Simulation summary

Compound & Symmetry & System & Method & Remark & ⁵⁹Co NQCC [MHz] \\
\hline
diamond cubic silicon & No. 227 & Co in an interstitial position, charge 0, spin 1/2, about D3d symmetry, nucleus: Co with 6 Si at 2.33 Å, part of the defect and with the most spin & DD-PBE0 on HSE06 geometries & not checked against measurements; not HSE06's ground state & 200 \\